compound	space group	functional	net spin moment μS from a spin-orbit calculation [μB per formula unit]
Ti3Te4	C2/m	r²SCAN	3.98
Y2AuAl3	Cm	r²SCAN	0.42
Cs2UMo3O12	P2/c	r²SCAN+U	1.99
Co3Cr3Te2O16	Cm	r²SCAN+U	7.00
BiMnO3	Cc	r²SCAN+U	3.99